Computed values

Ga₄Al₃N₃As₄ [No. 44], +3% biaxial strain in (010), no Poisson relaxation
functional: r²SCAN
strain energy: 22.64 meV per atom
mean in-plane normal stress in the tension-positive convention: 6.686 GPa

4H-silver, uniaxially strained by -3% along [0001]
functional: mBEEF
remark: doubtful: the k-mesh, or the interpolation on it, may be too coarse
strain energy: 4.674 meV per atom
uniaxial stress (+ tensile, − compressive): -2.468 GPa

FeSbTe [No. 14], uniaxially strained by +2.25% along [100]
functional: PET-OMAD-S (machine-learned potential)
strain energy: 5.377 meV per atom
uniaxial stress (+ tensile, − compressive): 3.850 GPa

calcium hydride (CaH₂) [No. 225], (001)-plane biaxial strain: +1%
functional: r²SCAN
strain energy: 0.723 meV per atom
mean in-plane normal stress in the tension-positive convention: 1.087 GPa

intermetallic Fe₆Co₂Pt₃Ni [No. 38], +2.25% biaxial strain in (100), no Poisson relaxation
functional: SevenNet-l3i5 (machine-learned potential)
strain energy: 15.08 meV per atom
mean in-plane normal stress in the tension-positive convention: 8.063 GPa

hexagonal cadmium sulphide, +4.5% shear, axes [0001] and [112̄0]
functional: MS-B86bl
strain energy: 2.449 meV per atom
shear stress τ: 0.667 GPa

Si₅Ge₆C [No. 156], uniaxially strained by -0.75% along [0001]
functional: r²SCAN
strain energy: 0.727 meV per atom
uniaxial stress (+ tensile, − compressive): -1.458 GPa

Sn9Ge3Si8 [C2], +2% uniaxial strain along [001]
functional: BEEF-vdW
strain energy: 2.240 meV per atom
uniaxial stress (+ tensile, − compressive): 1.319 GPa

ZrPt2S6 [C2/m], -1% uniaxial strain along [010]
functional: rev-vdW-DF2
strain energy: 0.991 meV per atom
uniaxial stress (+ tensile, − compressive): -1.551 GPa

YMn3Ga9 [C2/m], +1.5% uniaxial strain along [001]
functional: r²SCAN
remark: doubtful
strain energy: 1.112 meV per atom
uniaxial stress (+ tensile, − compressive): 1.428 GPa

TlSe-type InGaTe₂, uniaxially strained by +3% along [100], zero transverse strain
functional: r²SCAN
strain energy: 2.649 meV per atom
uniaxial stress (+ tensile, − compressive): 0.955 GPa

intermetallic ZrFeCo₄ [No. 216], -3.6% biaxial strain in (001), no Poisson relaxation
functional: GGA-PBEsol
strain energy: 50.11 meV per atom
mean in-plane normal stress in the tension-positive convention: -19.54 GPa